Simulation summary

the reaction cyclo[CH2CH2CH2CHCH]* → cyclo[CH2CH2CHCHCH]* + H* on Mo(111) was studied in RPBE//rev-vdW-DF2 (remark: not checked against measurements), where its ΔE_rxn (species adsorbed separately) equals -0.05 eV.
Within r²SCAN+rVV10//rev-vdW-DF2, the decomposition AlBr3* → AlBr2* + Br* over Al-terminated γ-TiAl(110) (remark: this method puts whole depositions too far uphill; the slab's lower magnetic state isn't used) is found to have a ΔE_rxn (species adsorbed separately) of 0.06 eV.
Within RPBE//rev-vdW-DF2, CH3CCHCCH3(ads) → CH3CCHCCH2(ads) + H(ads) on IrAl(110) with mixed Al/Ir termination (remark: not checked against measurements) is found to have a ΔE_rxn (species adsorbed separately) of 0.49 eV.
decomposition of adsorbed CHCCH to adsorbed CHC and adsorbed CH on the W(110) surface was studied in optB88-vdW//rev-vdW-DF2 (remark: not checked against measurements), where its ΔE_rxn (species adsorbed separately) equals -1.20 eV.
Within r²SCAN+rVV10//rev-vdW-DF2, cleavage of iodine from surface-bound Al(CH3)I, with Al(CH3) and I both staying adsorbed, on θ-CuAl2(001) terminated by aluminum (remark: this method puts whole depositions too far uphill) is found to have a ΔE_rxn (species adsorbed separately) of 0.01 eV.
The reaction Ru(tmm)(CO)3 → Ru(tmm)(CO)2* + CO (Ru(tmm)(CO)3 = tricarbonyl(trimethylenemethane)ruthenium) on OH-terminated amorphous Ta2O5 (4.7 OH nm⁻²) (1.27 nm² supercell) was studied in ωB97M-V//r²SCAN+rVV10 (remark: not checked against measurements; one patch of a glass that a learned potential made; the slab has a lower form), where its energy change of reaction from isolated reactants to adsorbed products equals -0.01 eV, its overall energy change of reaction from isolated reactants to isolated products equals 0.27 eV and its E_des of the gaseous product equals 0.27 eV.
the Co(0001)-mediated fragmentation of Al(CH3)* into Al* and CH3* was studied in optB88-vdW//rev-vdW-DF2 (remark: this method puts whole depositions too far uphill), where its ΔE_rxn (species adsorbed separately) equals 0.62 eV.
Within r²SCAN+rVV10//rev-vdW-DF2, CH3CH(CH)CH3(ads) → CH3CH(C)CH3(ads) + H(ads) on CoAl(110) with mixed Al/Co termination (remark: not checked against measurements; the slab's lower magnetic state isn't used) is found to have a ΔE_rxn (species adsorbed separately) of -0.76 eV.